DFT results

1. HfRu3C (Pm-3m): HSE06 calculated E_g 0.00 eV
2. Ru2NiCu5 (C2/m), at 20 GPa: v2-sregTM density of states within about 0.2 eV of the Fermi energy 0.757 states/eV per atom
3. ordered Sn3.5Si2.5Pb (R3m): r2SCAN theoretical density 5.449 g/cm^3, average distance from each atom to its closest neighbor 2.638 angstrom, a 4.371 angstrom, length of lattice vector c 76.58 angstrom, average distance from the Pb site to its 4 nearest neighbors 2.818 angstrom
4. Ta6V2Au (Immm): HSE12s calculated E_g 0.00 eV
5. Ba3ZrTiRuO9 (Amm2): MACE-MPA-0 (machine-learned potential) mean atomic volume 14.0 Å3/atom
6. Y2TaNbO8 (P2): PBEsol calculated direct band gap 3.808 eV
7. ordered In0.8Ga0.2N (I4/m), +1.6% axial strain in the [100] direction: GFN1-xTB (tight binding) mean atomic volume 13.7 Å3/atom
8. Rh2Ni (P-3m1): PBEsol magnetic moment 0.18 Bohr magnetons per atom